Task: estimate the HSE03 result for FeMg2SrH8 (space group No. 164).
Answer: calculated min. direct gap 3.663 eV